the aqueous cleavage of the Si-H bond of Si(OH)2F-H by F⁻ (3 further explicit waters, etchant at 1 mol/L, associative path) was studied in ωB97M-V/SMD//B3LYP-D4 (remark: this method missed its lab check), where its ΔE_elec of the product complex vs. separated reactants equals -138.5 kJ mol⁻¹.
An O atom (bonded to 1 In, 1 Ga and 1 Zn; 2.99 Å from the defect) at an O vacancy (charge +2; the missing O was bonded to 2 In, 1 Ga and 1 Zn; nearest metals Zn at 1.9 Å, Ga at 2.0 Å, In at 2.3 Å, In at 3.1 Å and In at 3.6 Å) in low-density a-InGaZnO4 model with ρ = 5.24 g·cm⁻³ was studied in DFT-r2SCAN (remark: such values missed their lab check; a learned potential made the glass; includes a lasting rearrangement of the glass), where its ¹⁷O C_Q equals 5.34 MHz and its EFG tensor asymmetry equals 0.75.
Within DFT-PBEsol, tetragonal (P42/nmc) ZrO2 with Si on 6.25% of the cation sites and uncompensated vacancies on 3.12% of the O sites (stress-free, one quasi-random Zr30Si2O62 cell) (remark: not checked against measurements) is found to have an ε∞ (mean) of 5.96.
Within DD-PBE0 on HSE06 geometries, the B–Pt complex (B_Si–Pt_Si) in Si-I (charge 0, spin 1/2, about C3v symmetry, nucleus: Si with 4 Si at 2.35 to 2.38 Å, 7.83 Å from the atom with the most spin, mean of 3 alike) is found to have a net spin within the atom's Voronoi cell of 0.010 electrons.
Within r²SCAN+rVV10//rev-vdW-DF2, *Al(C2H5)2Cl → *Al(C2H5)2 + *Cl on Al3Ta(110) (Al-terminated) (remark: the same calculation in rev-vdW-DF2 missed its lab check; the top lies below the separated reactants or products) is found to have an activation energy (Ea) relative to the adsorbed reactant state of 0.56 eV and a transition-state energy relative to the gas-phase reactant of -1.30 eV.
An O atom (of a hydroxyl; neighbours Ga at 1.89 Å (which has 5 O), Ga at 1.96 Å (5 O); H at 0.980 Å; 0.98 Å from the defect) at interstitial H (charge -1; as a hydroxyl; nearest metals Ga at 2.4 Å, Ga at 2.4 Å, Ga at 2.5 Å, Ga at 2.8 Å and Ga at 3.2 Å) in Ga2O3 (amorphous) was studied in DFT-r2SCAN (remark: such values missed their lab check; a learned potential made the glass; metals trap two of the electrons, and in HSE06 such forms are almost never as stable as charge +1; includes a lasting rearrangement of the glass), where its ¹⁷O C_Q equals 6.81 MHz and its EFG tensor asymmetry equals 0.51.
dissociative electron capture by gaseous BCl2Br to give BCl2 + Br⁻ was studied in PBE0-D3(BJ)//ωB97X-D3(BJ) (remark: not checked against measurements), where its 0 K thermochemical threshold energy equals 0.97 eV.
an isolated pair of neutral Al and Zr atoms (lowest electronic state found, head-on collision, by centre-of-mass energy) was studied in scalar-relativistic MP2 (remark: not checked against measurements; less sure, as one determinant describes the pair poorly), where its apsis of the collision at 3 eV equals 1.827 Å and its apsis of the collision at 10 eV equals 1.568 Å.
Ru on B's site in cubic BAs in F-43m (charge +1, no free-carrier scattering, 1e20 defects/cm³) was studied in HSE06 (partly with r²SCAN force constants) + T-matrix and Boltzmann transport (remark: the same calculation in r2SCAN missed its lab check on dopants that give free carriers; from a small supercell, whose images affect the defect strongly), where its phonon thermal conductivity at room temperature with mean free paths limited to 20 nm by boundary scattering equals 19.1 W/(m·K), its phonon thermal conductivity at room temperature with mean free paths limited to 100 nm by boundary scattering equals 50.6 W/(m·K) and its phonon thermal conductivity at room temperature with mean free paths limited to 1000 nm by boundary scattering equals 96.1 W/(m·K).
Within ωB97M-V//ωB97X-D3(BJ), the gas-phase dissociative ionization e⁻ + SiMe2Br → SiMeBr⁺ + CH3 + 2 e⁻ (remark: not checked against measurements) is found to have a 0 K thermochemical threshold energy of 10.76 eV.
cation-codoped polar orthorhombic Hf0.5Zr0.5O2 containing Sc (12.5% of cation sites) and Nb (12.5% of cation sites) (unstressed, one Hf12Zr12Sc4Nb4O64 special quasi-random structure, single-domain, long axis labelled 1, positive 3 along the polarization relative to the fluorite parent phase) was studied in r²SCAN+rVV10 (remark: not checked against measurements), where its elastic modulus C44 equals 89 GPa, its elastic modulus C55 equals 88 GPa and its elastic modulus C66 equals 128 GPa.
interstitial hydrogen in amorphous indium zinc oxide (In:Zn = 1:3) (defect charge -1, H bridging Zn and In at 1.69 and 1.87 Å respectively, H to nearest O 2.41 Å) was studied in DFT-r2SCAN (remark: a learned potential made the glass; this method's wavenumbers just missed their lab check), where its maximum harmonic vibrational wavenumber of H equals 1528 cm⁻¹ and its q_Bader(H) equals -0.41 e.
Within DFT-HSE06, Lu3Os in Pnma (r2SCAN cell and atomic positions, with b > a > c) is found to have an areal ballistic conductance for transport normal to the (001) plane of 0.201 ×10¹⁵ S/m², an areal ballistic conductance for transport normal to the (100) plane of 0.188 ×10¹⁵ S/m², an areal ballistic conductance for transport normal to the (010) plane of 0.248 ×10¹⁵ S/m², an areal ballistic conductance for transport normal to the (110) plane of 0.210 ×10¹⁵ S/m², an areal ballistic conductance for transport normal to the (101) plane of 0.200 ×10¹⁵ S/m² and an areal ballistic conductance for transport normal to the (011) plane of 0.211 ×10¹⁵ S/m².
a (001)-stacked superlattice of MgO and BeO, both in the sodium chloride structure (2 and 1 cation planes in turn, stress-free, space group Cmc21, pseudocubic axes a ≤ b) was studied in DFT (LDA) (remark: not checked against measurements; the rock-salt cell is probably only metastable; functionals give different forms of the rock-salt cell; functionals give different space groups), where its cell parameter a equals 4.241 Å, its unit cell parameter b equals 4.266 Å, its length of lattice vector c equals 3.796 Å and its V per formula unit equals 17.17 Å^3.
Within DFT (LDA), Hf0.5Zr0.5O2:Sm (Pca2₁, 6.25% cation-site substitution, 1.56% of O sites vacant for charge balance) (zero external stress, single Hf15Zr15Sm2O63 SQS cell, lowest-lying free (unconstrained) switching path found, 32-f.u. cell) (remark: not checked against measurements) is found to have an energy barrier to polarisation reversal, ΔEb of 35.4 meV per formula unit.
Within LAK on r²SCAN geometries, an In atom (bonded to 5 O at 2.03 to 2.16 Å) in amorphous In-Ga-O with In:Ga = 2:1 (undefected host, quenched structure no. 2) (remark: such values missed their lab check, which had only other elements; a learned potential made the glass) is found to have a ¹¹⁵In NMR quadrupolar coupling parameter C_Q of 284 MHz.
MoCl5 adsorbed on a full inhibitor layer of pentanenitrile (bound by BuCN → C5H8N* + ½ H2; 2.7 per nm²), less one molecule per cell, on clean (110) surface of tungsten (supercell area of 1.48 nm²) was studied in transition-state theory on r²SCAN+rVV10 (remark: not checked against measurements; with estimated vibrations), where its Ea(molecular desorption, 400 °C) in the Arrhenius rate law equals 4.71 eV, its log10 of the desorption prefactor of the molecularly adsorbed species in s⁻¹ at 400 °C equals 18.7, its common logarithm of k_des in s⁻¹ for the molecularly adsorbed species leaving intact at 250 °C equals -26.7, its common logarithm of k_des in s⁻¹ for the molecularly adsorbed species leaving intact at 400 °C equals -16.6 and its common logarithm of k_des in s⁻¹ for the molecularly adsorbed species leaving intact at 550 °C equals -10.2.
A C atom (bonded to 3 H and C; 1.8 Å above the adsorbate-free surface's top heavy atom) of intact adsorbed GaEt3 on clean (-111) face of HfO2 in the monoclinic phase (at a coverage of 0.76/nm²) was studied in PBEsol ΔSCF on r²SCAN+rVV10 geometries (remark: not checked against measurements), where its C 1s chemical shift ΔEb against C with 3 H and one C as neighbours in triethylgallium vapour equals -0.65 eV.
Within r²SCAN+rVV10, perovskite-type SrTiO3 in which barium replaces 1 of the strontium atoms in 8 formula units (relaxed to zero stress, R3m symmetry) (remark: not checked against measurements) is found to have a calculated bandgap energy of 2.36 eV.
titanium segregated at the Mo(110)∥Ru(0001) coincidence interface (one solute atom per 1.05 nm², with Ru strained 3% and 0.9% to fit a 15:16 surface-cell match at 24.7° rotation) was studied in RPBE (remark: the same calculation in r2SCAN missed its lab check; an idealized interface, with no sites tried inside the Ru), where its solute-induced change in the work of separation per solute atom in the Rice-Wang model, solute on the Mo side after fracture (negative = embrittling) equals 0.00 eV.
Within r²SCAN+rVV10, monoclinic (P21/c) HfO2 with Zr on 25% of the cation sites, with the dopants filling adjacent cation planes in turn, normal to the polar phase's b axis (stress-free, Hf24Zr8O64 cell) is found to have an effective coordination number of zirconium of 6.7, an average bond length of Zr of 2.139 Å, an effective coordination number of hafnium of 6.7, an average bond length of Hf of 2.127 Å, an effective coordination number of oxygen of 3.4 and an average bond length of O of 2.131 Å.
Within a collision-limit estimate on CCSD(T)//PBE0-D3(BJ), the gas-phase reaction VOI3 → VOI2 + I (remark: not checked against measurements) is found to have a maximum possible log10 k∞ at 200 °C, k∞ in s⁻¹ of -4.5, a maximum possible log10 k∞ at 300 °C, k∞ in s⁻¹ of -0.7 and a maximum possible log10 k∞ at 400 °C, k∞ in s⁻¹ of 2.0.
Within r²SCAN+rVV10, Li and Ti co-doped wurtzite GaN (4.17% and 8.33% of cation sites, respectively) (unstressed, disorder represented by a single Ga42Ti4Li2N48 quasirandom cell) is found to have a ρ of 5.784 g/cm^3, an effective polar phonon frequency (⊥ c) of 546 cm⁻¹ and an effective polar phonon frequency along c of 518 cm⁻¹.
ZnO (P63mc) with Nb on 6.25% of the Zn sites (2.6×10²¹ cm⁻³) (periodic array of neutral dopants, at the undoped r2SCAN lattice, no spin-orbit coupling) was studied in DFT-r2SCAN (remark: not checked against measurements), where its electron Fermi energy (EF − Ec) with the donors replaced by host atoms and their electrons compensated by jellium equals 1.785 eV.